When B on Zn's site in wurtzite ZnO (space group P63mc) (charge +1, no free-carrier scattering, 1e20 defects/cm³) is calculated with PBEsol (partly with r2SCAN force constants) + T-matrix and Boltzmann transport (remark: the same calculation in r2SCAN missed its lab check on dopants that give free carriers; the defect's scattering is probably a little low), the average inverse phonon lifetime due to defects at 1.5 THz is 2.7 ns⁻¹, the average inverse phonon lifetime due to defects at 2 THz is 7.1 ns⁻¹, the average inverse phonon lifetime due to defects at 3 THz is 40 ns⁻¹ and the average inverse phonon lifetime due to defects at 4 THz is 59 ns⁻¹.

When O on C's site in 3C-SiC (space group F-43m) (charge +1, 1 unpaired electron, no free-carrier scattering, 1e20 defects/cm³) is calculated with r2SCAN + T-matrix and Boltzmann transport (remark: this method missed its lab check on dopants that give free carriers; the defect's scattering is probably a little low; leaves out scattering by the defect's spin or reorientation), the average inverse phonon lifetime due to defects at 2 THz is 0.81 ns⁻¹, the average inverse phonon lifetime due to defects at 3 THz is 7.8 ns⁻¹, the average inverse phonon lifetime due to defects at 4 THz is 140 ns⁻¹, the average inverse phonon lifetime due to defects at 6 THz is 62 ns⁻¹, the average inverse phonon lifetime due to defects at 8 THz is 28 ns⁻¹ and the average inverse phonon lifetime due to defects at 12 THz is 42 ns⁻¹.